Simulation summary

Within DFT-PBEsol, Cu<sub>3</sub>PdZn<sub>2</sub> (P-3m1, no. 164) (remark: doubtful: the cell and its end members may not have kept one structure) is found to have an alloy formation enthalpy from the Pm-3m parent compounds CuZn and CuPd of -59.47 meV atom⁻¹.